Computed values

The (110) facet of TiGe2O6 (C2/c, no. 15) was studied in DFT (r2SCAN), where its γ_surf equals 0.6 J/m².

KRh6Ga4Te2 (P4/mmm, no. 123) was studied in r²SCAN+rVV10, where its V/N equals 18 Å3/atom.

Within r²SCAN+D4, the (11-23) facet of Sc2TaS6 (P-31m, no. 162) is found to have a γ_surf of 0.3 J/m².

CuTi4S8 (F-43m) was studied in DFT (r2SCAN), where its K0 equals 75 GPa.

Within DFT (r2SCAN), LiPd2Sn (Fm-3m, no. 225) is found to have a ΔEf of -0.6 eV/atom.

Within DFT (r2SCAN), Ba2GeN2 (P42/mbc, no. 135) is found to have a shear elastic modulus of 19 GPa and a Young's modulus of elasticity of 52 GPa.

Within DFT (r2SCAN), Sr2CuScO3Se (P4/nmm, no. 129) is found to have a ΔE vs. competing phases of -2 meV/atom.

Within DFT (r2SCAN), ScMo2N3 (R32) is found to have a V/N of 10 Å3/atom.

Tl2Sc6N3S2 (P-3m1, no. 164) was studied in DFT (r2SCAN), where its ΔEf equals -1.7 eV/atom.

The (112) facet of Cs2UO4 (Pnma, no. 62) was studied in r²SCAN+rVV10 (remark: perhaps lowered by a distortion), where its γ_surf equals 0.4 J/m².

Sc6V26C27 (Pm-3m, no. 221) was studied in DFT (r2SCAN), where its ρ equals 5.32 g/cm^3, its ΔE vs. competing phases equals 116 meV/atom, its E_coh per atom equals 6.50 eV/atom and its density of states at the Fermi level equals 0.49 per eV per atom.

Within DFT (r2SCAN), the (10-12) surface of InTi4N3 (P63/mmc) is found to have a γ_surf of 1.9 J/m².

Within PBEsol, with faces that a learned potential relaxed and DFT didn't, Y2O3 (R-3c, no. 167) is found to have an E_form of a 5 nm particle from MLFF-relaxed slabs not re-relaxed in DFT of -3.436 eV/atom.

Within r²SCAN+rVV10, Mg2CdZn2Te5 (I-4m2, no. 119) is found to have a V/N of 31 Å3/atom.

Within hybrid DFT (HSE06), Dy5Cr(BO3)6 (P-3, no. 147) (remark: 4f levels left out) is found to have a calculated E_gap of 5.1 eV.

When Pt0.1Ni0.9 (alloy, Fm-3m) is measured, the formation enthalpy is -2.72 kJ/mol, or -0.0282 eV/atom (298 K, solid solution, from solid Pt and Ni). Ni9Pt (P4/m, no. 83) was studied in DFT (r2SCAN), where its ΔEf equals 0.0 eV/atom.

Within DFT (r2SCAN), the (111) facet of Ti4Ir2O (Fd-3m, no. 227) is found to have a γ_surf of 2.3 J/m².

Ir4Zn3Ga (Im-3m, no. 229) was studied in DFT (r2SCAN), where its V/N equals 14 Å3/atom.

MgBeSi2P4 (I-4, no. 82) was studied in hybrid DFT (HSE06), where its V/N equals 19 Å3/atom.

Within DFT (r2SCAN), the (110) facet of Nb2Co2AlSb (P-4m2, no. 115) (no spin) (remark: may be polar) is found to have a γ_surf of 2.4 J/m².

Within DFT (r2SCAN), NaCaIr2O6 (Pmmn, no. 59) is found to have a shear elastic modulus of 64 GPa and a Young's modulus of elasticity of 165 GPa.

Within DFT (r2SCAN), Cu6SbAs (I213) is found to have a ΔEf of 0.1 eV/atom.

K2Pd2Se (I4/mmm, no. 139) was studied in DFT (r2SCAN), where its net magnetization equals 0.0 μB/atom.

Within r²SCAN+U, Mn35Sb2O40 (P-1, no. 2) is found to have a net magnetization of 0.2 μB/atom.

Ir3Si (P4/mbm) was studied in DFT (r2SCAN), where its net magnetization equals 0.0 μB/atom.

Yb2CrO6 (C2/c, no. 15) was studied in hybrid DFT (HSE06), where its calculated E_gap equals 3.0 eV.

Within hybrid DFT (HSE06), BaInI3 (P21/c, no. 14) is found to have a calculated min. direct gap of 2.74 eV.

Li2Ni4GeSi (Pmmn, no. 59) was studied in r²SCAN+rVV10, where its V/N equals 11 Å3/atom.

The (10-12) facet of Zr30In5BBi18 (P-31m, no. 162) was studied in DFT (r2SCAN), where its γ_surf equals 1.2 J/m².

GdHfW3(N2)(N3)23 (P1, no. 1) was studied in hybrid DFT (HSE06), where its calculated E_gap equals 1.6 eV.

Within r²SCAN+rVV10, the (112) facet of TlAsO4 (Cmcm, no. 63) (another cut) is found to have a γ_surf of 0.8 J/m².

Within hybrid DFT (HSE06), RbK2GaO(O2)2 (Cmc21, no. 36) is found to have a calculated min. direct gap of 4.34 eV and a calculated Eg (with SOC) of 4.28 eV.